Simulation summary

crystal	space group	system	method	remark	result
Na3NbSe4	I-43m, no. 217	-	r²SCAN	-	volume 25.9 Å³/atom
TaPd	P4/nmm	Ca substituting for Ta, 1 in 16	r²SCAN	-	substitution energy 1.14 eV
SnTiNb2S8	C2, no. 5	nanosheet, 1L	rVV10	-	density of states within about 0.2 eV of the Fermi level 0.364 states/eV per atom
Ga3Al4As7	I-4m2, no. 119	In dopant on a Ga site (site 1 of 2), site fraction 1/6	HSE06	doubtful: it includes the strain energy of another functional's geometry	substitution energy 0.34 eV
SC16 gallium arsenide	Pa-3, no. 205	Si dopant on a Ga site, site fraction 1/32	GAM	doubtful: it includes the strain energy of another functional's geometry	substitution energy 0.72 eV
LuVO3	Pnma	(001) surface, 5.1 Å film	rMS-RPBEl	-	ionization energy 3.51 eV
calcium selenite	P2_1/c, no. 14	P dopant on an O site (site 2 of 3), site fraction 1/24	PBEsol	-	substitution energy 5.54 eV
Zr2TaFe	P4mm	(110) surface, 6.6 Å film	r²SCAN	-	net moment 0.08 μB/atom
LaPd4Al2	I4/mmm, no. 139	-	vdW-DF2	-	volume 19.2 Å³/atom
Y6RhTe2	P31m, no. 157	S dopant on a Te site, site fraction 1/6	HSE06	-	density of states within about 0.4 eV of the Fermi level 0.767 states/eV per atom
SrCa8Sb6	R-3, no. 148	-	PBEsol	-	lattice constant a 8.975 Å; lattice constant c 21.22 Å
cubic perovskite barium stannate	-	Zn dopant on a Sn site, site fraction 1/8	r²SCAN	-	substitution energy 4.79 eV
Fe2Pt5Ni7	P4/mmm, no. 123	-	LDA	-	density of states within about 0.4 eV of the Fermi level 1.468 states/eV per atom; spin polarisation near the Fermi level -35.25 %; largest spin moment on one atom 2.709 μB
Mg2HfCu9	R-3m	-	HSE06	-	density of states within about 0.4 eV of the Fermi level 0.404 states/eV per atom
In2SiO	Fdd2, no. 43	-	r²SCAN	doubtful: the average over energy may be far from the value at the Fermi level itself, and can even change the other way	density of states within about 0.4 eV of the Fermi level 0.125 states/eV per atom
(100)-oriented cesium silver bismuth chloride surface	I4/m, no. 87	film thickness 15.1 Å	PBEsol	-	electron affinity 4.06 eV
MoO2	-	(111) film, about 8 Å thick	LDA	doubtful	work function 4.87 eV
Ba2TiNbO6	Fm-3m, no. 225	-	PBEsol	doubtful	density of states within about 0.4 eV of the Fermi level 0.197 states/eV per atom
SrRh2Ga2	Cmme, no. 67	Al dopant on a Ga site (4-fold site), site fraction 1/12	HSE06	-	substitution energy -0.22 eV
(110)-oriented ThAu2In surface	Fm-3m, no. 225	film thickness 12.5 Å	WC	-	calculated band gap 0.00 eV
CdSnCl6	R-3, no. 148	-	MACE-MPA-0 (machine-learned potential)	without LO-TO splitting	top optical phonon 300 cm-1
AgAlSTe	I2_12_12_1, no. 24	-	PET-OMat-S (machine-learned potential)	-	volume 26.3 Å³/atom
WSSe	Pnma, no. 62	nanosheet, layer count 2	r²SCAN	-	ionization energy 5.28 eV
PbSbO2I	Cmcm, no. 63	-	LDA	-	hole mass (harmonic mean over directions) 0.855 m_e